DFT results

Within Boltzmann equation in PET-OMat, on a structure that the potential relaxed and DFT didn't, Mg3Ni2Mn3O8 in R-3m (temperature: 300) (remark: without scattering by spins) is found to have a lattice thermal conductivity along the b axis at 300 K from the Boltzmann transport equation with a machine-learning potential of 10.03 W m-1 K-1 and a c-axis κ_lat at 300 K from Boltzmann transport with a machine-learned force field of 9.74 W m-1 K-1.

AlMoO3 in P63/mmc (temperature: 300) was studied in Boltzmann equation in PET-OMat, on a structure that the potential relaxed and DFT didn't (remark: without scattering by spins), where its lattice thermal conductivity along the b axis at 300 K from the Boltzmann transport equation with a machine-learning potential equals 63.66 W m-1 K-1 and its c-axis κ_lat at 300 K from Boltzmann transport with a machine-learned force field equals 38.52 W m-1 K-1.